Computed values

r2SCAN+rVV10 gives P42/mnm MgF2(110) on I41/amd ZrSiO4(100) an ideal work of separation (W$_{sep}$) of 0.715 J/m2, a shortest distance across the interface of 2.12 angstrom and an interface dipole potential of 0.782 eV.
r2SCAN+rVV10 gives tetragonal TaMoN (001) deposited on body-centered cubic V (100) an ideal work of separation (W$_{sep}$) of 4.62 J/m2, a shortest distance across the interface of 1.99 angstrom and a work function of TaMoN minus that of V of -1.21 eV.
r2SCAN+rVV10 gives tetragonal CuGaS$_2$ (101) deposited on α-Ge$_3$N$_4$ (10$\bar{1}$0) an ideal work of separation (W$_{sep}$) of 1.23 J/m2, a shortest distance across the interface of 1.84 angstrom and an interface dipole potential of -0.400 eV.
r2SCAN+rVV10 gives face-centered cubic Al (100) deposited on tetragonal Ba$_2$ZnN$_2$ (001) (remark: this method failed a lab check: work of separation) an ideal work of separation (W$_{sep}$) of 1.07 J/m2.
r2SCAN+rVV10 predicts that cubic SrF$_2$ (110) deposited on antiferroelectric PbZrO$_3$ (001) has an ideal work of separation (W$_{sep}$) of 0.931 J/m2, a shortest distance across the interface of 2.27 angstrom and an interface dipole potential of -1.26 eV.
r2SCAN+rVV10 predicts that face-centered cubic Pt (111) deposited on monoclinic La$_2$SiO$_5$ (010), lattice match 2 (remark: this method failed a lab check: work of separation) has an ideal work of separation (W$_{sep}$) of 1.02 J/m2.
r2SCAN+rVV10 gives B1 LiF (100) deposited on cubic Ge (100) an ideal work of separation (W$_{sep}$) of 0.329 J/m2, a shortest distance across the interface of 2.67 angstrom and an interface dipole potential of -1.17 eV.
r2SCAN+rVV10 gives TiAl3-type NbGa$_3$ (001) deposited on orthorhombic perovskite NaMgF$_3$ (010) (remark: this method failed a lab check: work of separation) an ideal work of separation (W$_{sep}$) of 0.704 J/m2.
r2SCAN+rVV10 predicts that hexagonal Ti (0001) deposited on pyrochlore Bi$_2$Ru$_2$O$_7$ (100) has an ideal work of separation (W$_{sep}$) of 6.44 J/m2, a shortest distance across the interface of 1.83 angstrom and a work function of Ti minus that of Bi$_2$Ru$_2$O$_7$ of 0.451 eV.
r2SCAN+rVV10 gives Ca(111) on Ti-ended Ti2AlN(0001) (211 MAX structure) a separation work of 2.34 J/m2, a work of adhesion (limited to the metal's work of cohesion) of 1.12 J/m2, a wetting angle of 0 deg and an interfacial spacing d of 2.85 angstrom.
r2SCAN+rVV10 predicts that B1 NdSb (100) deposited on matlockite-type CaHBr (001) (remark: this method failed a lab check: work of separation) has an ideal work of separation (W$_{sep}$) of 0.242 J/m2.
r2SCAN+rVV10 predicts that P-3m1 Li2CeP2(0001) on R-3m Bi2Se3(0001) has an ideal work of separation (W$_{sep}$) of 0.418 J/m2, a shortest distance across the interface of 2.62 angstrom and an interface dipole potential of -1.01 eV.
r2SCAN+rVV10 predicts that tetragonal Mo$_5$Si$_3$ (110) deposited on cubic YPt$_3$ (110) has an ideal work of separation (W$_{sep}$) of 4.44 J/m2, a shortest distance across the interface of 2.41 angstrom and a work function of Mo$_5$Si$_3$ minus that of YPt$_3$ of -0.190 eV.
r2SCAN+rVV10 gives tetragonal Cs$_2$HgO$_2$ (101) deposited on cubic GaAs (100), lattice match 2 an ideal work of separation (W$_{sep}$) of 0.523 J/m2, a shortest distance across the interface of 1.83 angstrom and an interface dipole potential of -2.28 eV.
r2SCAN+rVV10 predicts that P63/mmc C(0001) on Cmcm HfGe2(021) has an ideal work of separation (W$_{sep}$) of 0.339 J/m2, a shortest distance across the interface of 3.30 angstrom and a work function of C minus that of HfGe$_2$ of -0.387 eV.
r2SCAN+rVV10 gives tetragonal Sr$_2$Nb$_5$O$_9$ (001) deposited on face-centered cubic Au (100) an ideal work of separation (W$_{sep}$) of 1.62 J/m2, a shortest distance across the interface of 3.35 angstrom and a work function of Sr$_2$Nb$_5$O$_9$ minus that of Au of -3.62 eV.